Computed values

Si(100)-(2×1), with one NH2 and one H on each dimer, and every NH2 on the same side of the row, band of the N-H stretch of weakly hydrogen-bonded NH bonded to Mo and Si (one mode per cell) at the reacting site after the step N-H* + MoO2Cl2 → N-MoO2Cl* + HCl, 1.2 nm² cell
functional: PBEsol
remark: not checked against measurements; the product may have lower forms
IR intensity per cell from the dynamic dipole normal to the surface: 19 km/mol

α-cristobalite SiO2(101) with 4.9 single silanols per nm², band of the antisymmetric deformation of CH3 bonded to C (mixed with the scissor of CH2 bonded to C and N; antisymmetric deformation of CH3 bonded to N; 8 modes per cell) at the reacting site after the step O-H* + Hf(NEtMe)4 → O-Hf(NEtMe)3* + HNEtMe, 1.6 nm² cell
functional: rev-vdW-DF2
remark: not checked against measurements; the product may have lower forms
IR intensity per cell from the dynamic dipole normal to the surface: 7.3 km/mol